First-principles data

La7Gd9Si8O40 (P1) / r2SCAN / volume per atom: 13.7 Å³ per atom
sodium niobium oxide (NaNbO3) (Fd-3m) / r2SCAN / magnetic moment per atom: 0.00 μB/atom
ordered Cd0.5Zn0.5Se0.5S0.5 (Pca21) / r2SCAN+rVV10 / formation energy per atom: -0.81 eV per atom
calcium zirconium sulfide (CaZrS3) (R-3) / DD-r2SCANH with spin-orbit coupling / DD-r²SCANH Eg(min. direct) − Eg(fundamental): 0.18 eV
Li3Mg2Be2Al3S10 (I-42d) / r2SCAN / D_calc: 2.13 g/cm³ / formation energy ΔEcp relative to the most competing phases: 29 meV per atom / energy of cohesion: 4.24 eV per atom
Ni-Ir-Sn compound NiIrSn2 (Pnnm), (101) facet, non-spin-polarized / r2SCAN+rVV10 / vacuum work function: 4.47 eV
Hg2InGa2AlS8 (C2) / r2SCAN / formation energy per atom: -0.73 eV per atom
Cs16Li16Co7BO32 (P1) / r2SCAN+U / formation energy per atom: -1.65 eV per atom
In2Ga4Al2SbAs7 (Pm) / r2SCAN+rVV10 / volume per atom: 24.6 Å³ per atom
Ti5V3B8C4 (R-3m) / r2SCAN / formation energy per atom: -0.92 eV per atom
Sc6AsS3 (P21/m) / r2SCAN / bulk elastic modulus: 88 GPa
Na3CuNb4O12 (P-1) / r2SCAN / magnetic moment per atom: 0.00 μB/atom
LiAgInAlO4 (P21/m) / r2SCAN / D_calc: 5.96 g/cm³ / formation energy ΔEcp relative to the most competing phases: 87 meV per atom / energy of cohesion: 4.74 eV per atom
Tb-Mg compound Tb6Mg23 (Fm-3m) / r2SCAN, harmonic / r2SCAN-calculated lowest optical vibrational frequency at Γ (minus sign for imaginary modes): 46 cm⁻¹ / r2SCAN frequency of the highest-lying Γ phonon before the LO-TO correction: 327 cm⁻¹ / ω_min at cell-doubling q-points (r2SCAN, negative if imaginary): 41 cm⁻¹ / r²SCAN minimum phonon frequency (negative if imaginary, otherwise set to 0): 0 cm⁻¹ / highest frequency in the r²SCAN phonon dispersion: 327 cm⁻¹ / average phonon frequency (r2SCAN): 170 cm⁻¹
BaHf(BO3)2 (R-3) / r2SCAN (remark: with most of the surface rearranged) / area-averaged γ of the equilibrium crystal shape (ECS): 0.78 J/m^2 / fraction of the Wulff shape covered by the predominant {hkl} family: 51 % / Wulff shape flatness: 1.32 / elongation of the equilibrium crystal shape: 1 / sphericity (Wulff construction): 0.90 / E_form (5 nm NP): -3.122 eV per atom
AlNbI8 (Cmcm) / r2SCAN+rVV10 / D_calc: 4.69 g/cm³ / formation energy ΔEcp relative to the most competing phases: -3 meV per atom / energy of cohesion: 2.83 eV per atom
pyrochlore Y2V2O7 / r2SCAN+U / calculated band gap Eg: 0.48 eV
RbLaSi2Te2O12 (P312) / r2SCAN+rVV10 / formation energy per atom: -2.25 eV per atom
Hf6C5O (C2/m), (131) facet / r2SCAN (remark: on (131), nearest to C and Hf) / r2SCAN final-state (FS) energy of CH4 split into neighbouring adsorbates: 0.45 eV
Co-Ni-Pt compound Co2Ni3Pt6 (I4/mmm) / PBEsol / site magnetic moment (max.): 1.93 Bohr magnetons / magnetisation μ0M: 0.65 T / Fermi-level spin polarization magnitude: 57 % / FM stabilisation energy against the most favourable competing order: 8 meV per magnetic atom
bismuth cobalt sulfide (BiCoS) (P213), (100) facet / r2SCAN / r²SCAN adsorption energy E_ads of molecularly adsorbed H2: -0.48 eV
Ni-Cu-Al compound Ni2Cu3Al3 (Pn-3m), (110) facet / RPBE / H adsorption energy (RPBE): -0.23 eV
NaLiGe (R-3m) / r2SCAN+rVV10 / formation energy per atom: -0.26 eV per atom
NaRhSi2O6 (C2/c), (22-1) facet / r2SCAN / surface energy: 1.39 J/m^2
magnesium vanadium oxide (MgV2O5) (Cmcm) / r2SCAN+U+rVV10 / magnetic moment per atom: 0.00 μB/atom
ordered Hf0.5Ti0.5NbC2 (P2/m) / r2SCAN, for its lowest face / surface formation energy per unit area: 1.61 J/m^2 / WF: 3.55 eV
W-Ru-Ir compound WRu2Ir (Cmcm), wavelength: 633, thickness: 10 / r2SCAN / minimum plasma energy over polarizations: 4.76 eV / ratio of the second-largest to the largest principal plasma energy: 0.94 / optical reflectance for 633 nm light: 58 % / Q_LSP (−ε′/ε″) at 633 nm: 0.00 / CIELAB lightness: 82 / color coordinate a*: -1
thallium copper nickel selenide (TlCu4Ni2Se4) (C2/m) / r2SCAN / formation energy per atom: -0.16 eV per atom
CuNi4O5 (I4/m) / r2SCAN+U / elastic shear modulus: 93 GPa / tensile modulus: 242 GPa
cobalt vanadium oxide (CoVO3) (P-1) / r2SCAN+U / O₂ evolution overvoltage: 0.68 V / reaction Gibbs energy ΔG of the OH-to-O step: 1.91 eV / ΔG_OH*: 0.41 eV
Mg-Fe-Ir-Be compound MgFeIr3Be (P3m1) / r2SCAN / D_calc: 14.23 g/cm³ / formation energy ΔEcp relative to the most competing phases: 78 meV per atom / energy of cohesion: 5.58 eV per atom / density of states at the Fermi level: 0.34 per eV per atom
InNb8P4Se8 (P-6m2), (0001) facet / r2SCAN+rVV10 / vacuum work function: 4.89 eV